Simulation summary

crystal  symmetry  case  functional  result
AgIn7O24Y8  No. 2  -  r2SCANh  computed band gap with spin-orbit coupling 1.60 eV; density 6.46 g/cm³; energy above competing phases 66 meV/atom
N6Sc2Zr3  No. 12  neutral point defect V_{N}  r2SCAN  change of the net moment by a vacancy 0.00 μB
Mn2O7Y2  No. 227  -  r2SCAN  density 5.47 g/cm³; energy above competing phases -76 meV/atom; cohesive energy 6.09 eV/atom
Be7Co4SiV3 (211) surface  No. 225  -  r2SCAN  surface energy 2.91 J/m²